Q: What does HSE06 on r2SCAN+rVV10 geometries give for a free-standing (001) film of 2 cation layers cut from tetragonal (P42/nmc) Hf0.5Zr0.5O2 (indexed on a 3.6 × 3.6 × 5.2 Å cell, Hf and Zr in alternate planes, with 2 × (O replaced by 2 F) on each face per 26 Å² cell) (remark: not checked against measurements; the film left that phase as it relaxed, and what it became depends on the search; the bare film was held to its symmetry)?
A: The energy change from the bare film (per O replaced by 2 F, taking up HF and giving off H2O, negative if favorable) is -2.030 eV.